Calculated properties

A neutral Vac_Cs center in Cs₂MoBr₆ (Fm3̄m) (36-atom supercell, elemental reference states) was studied in DFT-LDA (remark: doubtful: it includes the strain energy of another functional's geometry), where its formation enthalpy equals 4.66 eV.

Within MACE-MPA-0 (machine-learned potential), a neutral Nb-on-Mo antisite in TiNbMo2N4 (P-6m2) (32-atom cell, from the pure elements) is found to have a formation enthalpy of -1.19 eV.

Within GGA-PBEsol, a neutral Pt_Ag center in Zr₄PtAg (P4/mmm) (24-atom supercell, elemental reference states) is found to have a formation enthalpy of -1.66 eV.

Within PET-OMAD-S (machine-learned potential), a neutral Ge vacancy in NbGe2 (P6422) (27-atom cell, Ge-rich) is found to have a formation enthalpy of 1.49 eV.

A neutral Sb_Ga center (site 2 of 4) in Ga₇AsSb₆ (Imm2) (28-atom supercell, elemental reference states) was studied in PET-OMAD-S (machine-learned potential), where its formation enthalpy equals 1.44 eV.

A neutral Vac_Se center (site 1 of 6) in Hf₃Zr₂Se₆Te₄ (P3m1) (45-atom supercell, elemental reference states) was studied in HSE06+D3(BJ) (remark: doubtful: it includes the strain energy of another functional's geometry), where its formation enthalpy equals 4.53 eV.

Within SevenNet-0 (machine-learned potential), a neutral In interstitial in In4GaAl2As7 (R3m) (42-atom cell, from the pure elements) is found to have a formation enthalpy of 1.75 eV.

A neutral Vac_H center (site 1 of 4) in Cs₂NH₅ (Cm) (32-atom supercell, elemental reference states) was studied in mBEEF (remark: doubtful: it includes the strain energy of another functional's geometry), where its formation enthalpy equals 0.97 eV.

Within PET-OMat-S (machine-learned potential), a neutral Se_S center (site 3 of 3) in Mg₂Pb₂S₃Se (Pm) (32-atom supercell, elemental reference states) is found to have a formation enthalpy of 0.24 eV.

A neutral Vac_P center (next to 2 Al and 2 In) in ordered In₀.₅Al₀.₅P (Aem2) (32-atom supercell, elemental reference states) was studied in r²SCAN, where its formation enthalpy equals 3.61 eV.

A neutral Ag_In center (next to 9 Ag and 3 In) in Ag₅In₄ (P1̄) (36-atom host supercell, In-rich regime) was studied in HSE (remark: doubtful: it includes the strain energy of another functional's geometry), where its formation enthalpy equals 0.03 eV.

Within HSE, a neutral B_Ga center in GaB₂NAs₂ (P3m1) (54-atom supercell, elemental reference states) (remark: doubtful: it includes the strain energy of another functional's geometry) is found to have a formation enthalpy of 2.02 eV.